At the HSE level, Hg3 Mg1 O4 (P-43m) (remark: doubtful: the cell is unstable against strain in DFT) shows a c$_{11}$ of 116.1 GPa, a c$_{12}$ of 98.15 GPa and a c$_{44}$ of -2.04 GPa.
At the HISS level, Al1 N2 Ti2 V1 (Imm2) (remark: doubtful: the average over energy may be far from the value at the Fermi level itself, and can even change the other way) shows a near-Fermi-level density of states (DOS, window half-width ≈ 0.2 eV) of 0.382 states/eV per atom.
According to PET-OMat-S (machine-learned potential), Al1 B2 N3 (P-4m2) (under 1.5 GPa pressure) has a mean atomic volume of 7.3 Å³ per atom.
At the r2SCAN+rVV10 level, S1 Sn1 Te7 Zr3 (P3m1) (-1.2% (0001) biaxial strain) shows a softest optical mode frequency at q = 0 (negative if unstable) of 13.81 cm⁻¹.
According to HSE, Ag2 Ga2 Ge1 O6 (C2/m) (under 9 GPa pressure) has a calculated minimum direct energy gap of 2.717 eV.
At the HSE level, Rb4 Se1 Te1 (R-3m) (-3.6% (11-20) biaxial strain) shows a calculated minimum direct energy gap of 2.720 eV, a strain-induced change in total energy of 9.141 meV/atom and a ⟨σ$_{∥}$⟩ (tension positive) of -0.879 GPa.
At the SCAN+rVV10 level, Ag1 C2 Cu1 N2 O2 (C2/m) shows an E$_{form}$ of 0.33 eV per atom.
According to HSE06+D3(BJ), TiPtSSe3 (Pm) (-0.75% biaxial strain in the (100) plane) has a mean atomic volume of 19.2 Å³ per atom.